Computed values

Crystal  Symmetry  System  experiment  Theory  Remark  Result
AlPdLu  P-62m  (10-10) surface, 12.4 Å thick film  -  MACE-MPA-0 (machine-learned potential)  -  surface energy per unit area 1.27 J/m²
Ta3SiGe4  P-43m  -  -  vdW-DF  -  heat of formation 0.83 eV/atom
IrRh5S8  I-4m2  neutral C interstitial, 28-atom cell, from the pure elements  -  HSE06  doubtful: it includes the strain energy of another functional's geometry  energy of formation 2.01 eV
Nb5Mo3  P4/mmm  (110) surface, 11.3 Å film  -  r²SCAN+D3(BJ)-ATM  doubtful: it includes the strain energy of another functional's geometry  surface energy per unit area 2.87 J/m²
Ni2YbP2  Fmmm  -  -  HSE06  -  volume per atom 13.9 Å3/atom
InPd2Mn  Fm-3m  -  -  PBEsol  -  volume per atom 15.7 Å3/atom
B2 FeCo  -  substitutional germanium on the cobalt site, sublattice concentration 1/16  -  BEEF-vdW  -  electronic DOS in a window of about ±0.4 eV centered on the Fermi energy 0.895 states/eV per atom; spin polarization around the Fermi energy -65.26 %; total spin moment m_s of the cell 68.18 Bohr magnetons; largest single-site spin moment (m_max) 2.704 Bohr magnetons
Mo3Ti  Cmmm  (010) surface, 9.0 Å thick film  -  r²SCAN+SOC  doubtful  electronic DOS in a window of about ±0.2 eV centered on the Fermi energy 1.077 states/eV per atom
thallium monochloride  Fm-3m  (001) surface, 15.8 Å thick film  -  LDA  -  VBM depth below vacuum 5.69 eV
Fe4SrBaSe8  P4/m  -  -  r²SCAN  not the ground state  ρ 5.117 g/cc; average nearest-neighbor distance 2.486 Å; a-axis lattice constant 8.069 Å; unit-cell parameter c 5.384 Å; mean nearest-neighbour (NN) distance of barium for a coordination number of 12 3.704 Å; mean nearest-neighbour (NN) distance of strontium for a coordination number of 12 3.595 Å
PtCaAs  P-6m2  neutral calcium vacancy, pure-element reservoirs, 24-atom supercell  -  PET-OMAD-S (machine-learned potential)  -  energy of formation 3.90 eV
ordered InP0.8As0.2  R-3m  (11-20) surface, 7.7 Å thick film  -  HSE06  -  WF 4.88 eV
GaMn2W  P4/mmm  -  -  PBEsol  without LO-TO splitting  highest Γ-point phonon frequency 284 1/cm
InHf2N  R3m  neutral hafnium-on-indium antisite, 28-site supercell  -  r²SCAN  -  electronic DOS in a window of about ±0.4 eV centered on the Fermi energy 0.402 states/eV per atom
AlCuNiNb  F-43m  neutral niobium vacancy, pure-element reservoirs, 32-atom supercell  -  r²SCAN+rVV10  -  energy of formation -0.96 eV
YPS  Pnma  substitutional strontium on the yttrium site (site 2 of 2), sublattice concentration 1/16  -  TM  doubtful  total spin moment m_s of the cell 0.002 Bohr magnetons; largest single-site spin moment (m_max) 0.000 Bohr magnetons
ordered W0.625Mo0.375  P4/mmm  (110) surface, 4.4 Å thick film  -  r²SCAN  -  surface energy per unit area 3.18 J/m²
Au2PdTi  Pmmn  (001) surface, 9.9 Å thick film  -  TM  -  electronic DOS in a window of about ±0.2 eV centered on the Fermi energy 0.837 states/eV per atom
Ga4InAsSb4  Imm2  (100) surface, 4.3 Å thick film  -  HSE06  -  VBM depth below vacuum 5.29 eV
CdHg4Se2Te3  R3m  -  -  PBEsol  -  heat of formation -0.20 eV/atom
Al2GaIn2As5  Imm2  -  -  r²SCAN+D4  -  directional harmonic mean hole mass ⟨1/m_h*⟩⁻¹ 0.164 mₑ
AlGaIn2Sb4  Pm  neutral antimony vacancy (site 5 of 8), 32-site supercell  -  r²SCAN  -  mean radial displacement of the defect's first coordination shell (positive outward) -0.196 Å; maximum host-atom displacement 0.735 Å
Cu3Au-type Ni3Mn  -  -  ordered moment = 3.18 μB (powder, for Mn, ordered, W = 0.905, neutron diffraction)  HSE06  -  electronic DOS in a window of about ±0.4 eV centered on the Fermi energy 0.373 states/eV per atom; spin polarization around the Fermi energy -41.12 %; largest single-site spin moment (m_max) 3.953 Bohr magnetons
L21 AlCo2Ti  -  substitutional platinum on the cobalt site, sublattice concentration 1/16  -  r²SCAN  -  substitution energy -1.20 eV
Ni2Ti3Si4  C2/m  (001) surface, 13.6 Å thick film  -  PBEsol  -  electronic DOS in a window of about ±0.2 eV centered on the Fermi energy 0.605 states/eV per atom
Sc8Ta  I4/mmm  -  -  PET-MAD-S 1.6 (machine-learned potential)  -  lowest zone-center optical phonon frequency (negative if imaginary) 91.08 1/cm
AlInTiHf  I4/mmm  -  -  HISS  -  transverse elastic wave velocity in the polycrystal 3.098 km s⁻¹; Debye temperature Θ_D from the average sound velocity 383.9 K
Ag3CuBa2O4  C2/m  -  -  MACE-MPA-0 (machine-learned potential)  -  volume per atom 19.0 Å3/atom
Pt4Pd4Zn  I4/mmm  (110) surface, 11.6 Å film  -  WC  doubtful: it includes the strain energy of another functional's geometry  surface energy per unit area 1.92 J/m²
Hg3MgS3Se  R3m  -  -  B3LYP  -  calculated largest E_g near the Fermi energy 0.745 eV; calculated energy gap between occupied and unoccupied states 0.745 eV
Mo3PtS4Te4  R3m  -  -  WC  -  electronic DOS in a window of about ±0.4 eV centered on the Fermi energy 0.365 states/eV per atom
Ta2Te2Se  Pm  -  -  SOGGA  doubtful: it includes the strain energy of another functional's geometry  heat of formation -0.43 eV/atom